Computed values

Formula & Space group & System & Theory & Remark & Result \\
\hline
MnZnSi & P4/nmm & - & r²SCAN & not the ground state & density of states within about 0.2 eV of the Fermi level 0.462 states/eV per atom; spin polarisation near the Fermi level -38.38 %; largest spin moment on one atom 2.414 μB \\
Mg4ZnO5 & I4/m & +0.5% biaxial strain in the (100) plane & HSE06 & - & calculated smallest direct gap 5.654 eV \\